DFT results

Task: estimate the vdW-DF2 result for Al(OEt)3 adsorbed on bare Cu(111) (coverage 0.67 per nm², intact).
Answer: shortest Al_ads–Cu_surf bond distance 2.57 angstrom